{"formula": "BaLaAgTeSe2", "sg": "Cmcm", "xc": "r2SCAN+rVV10", "energy separation between the two highest valence bands [eV]": 0.05}
{"formula": "CsCuTiSe3", "sg": "P2_1/m, #11", "xc": "r2SCAN+rVV10", "energy separation between the two highest valence bands [eV]": 0.22}
{"formula": "Sc3O4I", "sg": "Cmcm, #63", "xc": "r²SCAN", "energy separation between the two highest valence bands [eV]": 0.00}
{"formula": "CsMgAuSe2", "sg": "Cmme, #67", "xc": "r2SCAN+rVV10", "energy separation between the two highest valence bands [eV]": 0.15}
{"formula": "FrH2", "sg": "C2/m, #12", "xc": "r2SCAN+rVV10", "energy separation between the two highest valence bands [eV]": 0.04}
{"formula": "KAlF4", "sg": "P4/mbm, #127", "xc": "r²SCAN", "energy separation between the two highest valence bands [eV]": 0.00}
{"formula": "Y2SeF4", "sg": "R-3m", "xc": "r²SCAN", "energy separation between the two highest valence bands [eV]": 0.00}
{"formula": "Li2Pb3HfS6", "sg": "C2/m, #12", "xc": "r²SCAN", "energy separation between the two highest valence bands [eV]": 0.99}
{"formula": "weberite-type Na2Te2O7", "xc": "r²SCAN", "energy separation between the two highest valence bands [eV]": 0.05}
{"formula": "Li2CaZnF6", "sg": "R3, #146", "xc": "r²SCAN", "energy separation between the two highest valence bands [eV]": 0.00}
{"formula": "K2ThCl6", "sg": "P21/c", "xc": "r2SCAN+rVV10", "energy separation between the two highest valence bands [eV]": 0.00}
{"formula": "elpasolite Rb2KScF6", "xc": "r²SCAN", "energy separation between the two highest valence bands [eV]": 0.00}